Simulation summary

orthorhombic Rb2AgCl3 (space group Pnma, orthorhombic) by r2SCAN+rVV10 -> phonon contribution to the Helmholtz free energy (T = 50 K) 18 meV atom⁻¹, phonon contribution to the Helmholtz free energy (T = 100 K) 10 meV atom⁻¹, phonon contribution to the Helmholtz free energy (T = 200 K) -20 meV atom⁻¹, phonon contribution to the Helmholtz free energy (T = 298 K) -61 meV atom⁻¹, phonon contribution to the Helmholtz free energy (T = 600 K) -234 meV atom⁻¹, phonon contribution to the Helmholtz free energy (T = 1000 K) -522 meV atom⁻¹
monoclinic LiSrBO3 (space group P21/c, monoclinic), T/K = 300 by r2SCAN -> κ_ph 3.3 W/mK, isotopically pure lattice thermal conductivity 3.3 W/mK, lattice thermal conductivity of a polycrystal with 100 nm grains 2.5 W/mK, lattice contribution to the thermal diffusivity 1.4 mm²/s, isochoric volumetric heat capacity 2.41 MJ/(m³ K), heat-capacity-weighted anharmonic phonon linewidth as a percentage of frequency 3.1